K2HgTiTe4 (space group I-42m), -4.5% biaxial strain in the (001) plane by mBJ -> computed band gap E_g 1.31 eV
1T-HfS2 (space group #164), -1% uniaxial strain along [1-100] by GW (G0W0@LDA) -> computed band gap E_g 1.81 eV; vs experiment: unstrained HfS2 (P-3m1): band gap = 1.9 eV